{"compound": "the reaction CH* → C* + H* on Ni-terminated δ-Ni2Si(100) (axes b < a < c)", "method": "harmonic transition-state theory on optB88-vdW//rev-vdW-DF2", "remark": "the same calculation in rev-vdW-DF2 missed its lab check on barriers", "log10 of the forward rate coefficient in s⁻¹ at 200 °C": 1.4, "log10 of the forward rate coefficient in s⁻¹ at 300 °C": 3.6, "log10 of the forward rate coefficient in s⁻¹ at 400 °C": 5.1, "log10 of the reverse rate coefficient in s⁻¹ per surface site at 300 °C, for unit coverages of the reacting species": 9.2}